First-principles data

Crystal & Case & Method & Remark & Barrier height for polarization switching [meV per formula unit] & ΔE(reversed − initial), same dopant site occupancy [meV per formula unit] & c-axis spontaneous polarization, half the polarization change on switching [μC cm⁻²] \\
\hline
charge-compensated Y/Ce co-doped polar orthorhombic HfO$_2$ (Pca2_1) with Y on 6.25% and Ce on 3.12% of cation sites and vacancies on 1.56% of O sites & fully relaxed, one Hf$_{29}$Y$_2$CeO$_{63}$ SQS, uniform switching through the tetragonal P4_2/nmc structure & r2SCAN & not checked against measurements & 66.6 & 27.6 & 45.7 \\